Computed values

[GLLB-SC] monoclinic ordered Zn0.75Hg0.25S0.5Se0.5 (space group Cm, monoclinic): hole mass (harmonic mean over directions) = 0.391 m_e
[SevenNet-0 (machine-learned potential)] wurtzite indium(III) arsenide (space group P6_3mc, hexagonal), +0.5% biaxial strain in the (0001) plane: energy relative to the unstrained cell = 0.321 meV/atom, mean in-plane stress, positive in tension = 0.342 GPa
[PBE] ScY3O6 (space group P-3m1) (remark: doubtful): hole mass (harmonic mean over directions) = 2.507 m_e
[GLLB-SC] BaCaTi2O6 (space group Fm-3m): computed band gap = 3.9 eV